{"compound": "gaseous As4⁻", "system": "doublet, anion of: tetraarsenic", "method": "ωB97X-D3(BJ)", "least positive Hirshfeld charge on one As atom [e]": -0.33, "most positive Hirshfeld charge on one As atom [e]": -0.17, "lowest Hirshfeld spin population on one As atom": 0.02, "highest Hirshfeld spin population on one As atom": 0.48}